First-principles data

1. hexagonal ThTl₂F₆ (space group P6̄2m), point defect V(F) (q = 0) (1-fold site), 27-atom supercell: DFT (r2SCAN) total spin magnetic moment of the cell 1 Bohr magnetons, highest spin moment of any atom 0.063 Bohr magnetons
2. tetragonal KNaLaTaO₅ (space group P4/nmm), point defect Ti(Ta), sublattice concentration 1/4: LDA+U total spin magnetic moment of the cell 1.001 Bohr magnetons, highest spin moment of any atom 0.179 Bohr magnetons
3. monoclinic Ge₂Si₃C₃ (space group Pm): DFT (r2SCAN) volume 13 Å3/atom
4. orthorhombic Fe₂NiPt₄In (space group Fmmm): hybrid DFT (HSE06) magnetic moment per atom 1.1 Bohr magnetons per atom
5. trigonal MgY₂Rh₃ (space group P3̄m1): hybrid DFT (HSE06) density of states N(E) averaged over approximately EF ± 0.4 eV 0.259 states/eV per atom
6. orthorhombic Ca₄ZnCdN₄ (space group Cmmm): PET-OMAD-S (machine-learned potential) E_form -0.7 eV atom⁻¹
7. tetragonal LiCa₂NTe (space group P4/mmm), point defect Cuᵢ (q = 0), 30-atom supercell: DFT (r2SCAN) max. displacement of host atoms 1.127 Å
8. In2TeSe (space group R-3m), (11-20) surface, 8.5 Å film: DFT (LDA) density of states N(E) averaged over approximately EF ± 0.2 eV 0.187 states/eV per atom
9. monoclinic AgAuCuSn (space group P2₁/m), (010)-oriented surface, 9.0 Å thick film: DFT (r2SCAN) density of states N(E) averaged over approximately EF ± 0.2 eV 0.311 states/eV per atom
10. trigonal KBiS₂ (space group P3̄m1), (101̄0)-oriented surface, 10.5 Å thick film: PET-OMAD-S (machine-learned potential) E_surf 0.3 J/m^2
11. TiSiC2 (space group P-4m2), P substituting for C, 12.5% P: DFT (r2SCAN) total spin magnetic moment of the cell 0.984 Bohr magnetons, highest spin moment of any atom 0.144 Bohr magnetons
12. monoclinic H₆AlO₄I (space group C2/c), point defect Te(I), sublattice concentration 1/4: SOGGA total spin magnetic moment of the cell 1 Bohr magnetons, highest spin moment of any atom 0.435 Bohr magnetons
13. tetragonal NbPd₆Zn (space group P4/mmm), point defect V(Pd) (q = 0) (next to 2 Nb, 8 Pd and 2 Zn), relative to the pure elements, supercell of 32 atoms: DFT-PBEsol defect formation energy 2.0 eV
14. Mg2CdHgSe4 (space group P3m1), In substituting for Cd, 1 in 4: DFT-PBEsol substitution energy 0.7 eV
15. TiAl (space group Pmma): r²SCAN+rVV10 density of states N(E) averaged over approximately EF ± 0.4 eV 0.927 states/eV per atom
16. HfZr4C4 (space group I4/m), (001) surface, 9.3 Å film: DFT (r2SCAN) E_surf 1.7 J/m^2
17. rhombohedral Ti₂Se₃ (space group R3̄c), (101̄1)-oriented surface, 5.2 Å thick film: DFT (LDA) ionization potential 5.0 eV
18. rhombohedral CaBi₂HfO₆ (space group R3), point defect Hg(Bi) (site 2 of 2), sublattice concentration 1/6: DFT (r2SCAN) a 5.832 Å, c 14.92 Å, doped-site bond distance d_avg, averaged over the 6 nearest neighbours 2.480 Å, volume change per atom -1.682 %
19. Sc4AgZn (space group P4/mmm): DFT (r2SCAN) E_form -0.2 eV atom⁻¹
20. orthorhombic MnFe₂Ni₃ (space group Amm2), (010)-oriented surface, 3.4 Å thick film: HISS calculated E_gap 0.0 eV
21. tetragonal MnNi₂Al₃ (space group P4/mmm), (110)-oriented surface, 7.9 Å thick film: DFT-PBEsol average nearest-neighbor distance 2.444 Å, film thickness (nucleus to nucleus) 6.221 Å, shortest interatomic distance 2.373 Å
22. B6C (space group R-3m), Zn substituting for B (next to 1 C), 1 in every 48 substituted: DFT-PBEsol (remark: doubtful: the cell isn't fully relaxed) density of states N(E) averaged over approximately EF ± 0.4 eV 0.141 states/eV per atom
23. hexagonal Tl₃OAt (space group P6₃/mmc), point defect Hᵢ (q = 0), 30-atom supercell: r²SCAN+D3(BJ)-ATM total spin magnetic moment of the cell 1 Bohr magnetons, highest spin moment of any atom 0.550 Bohr magnetons
24. rhombohedral MgBiO₃ (space group R3), point defect Pb(Bi) (site 1 of 2), doped with 12.5% lead: LAK calculated largest energy gap near the Fermi level 0.658 eV, calculated gap between the highest occupied and lowest unoccupied levels 0.000 eV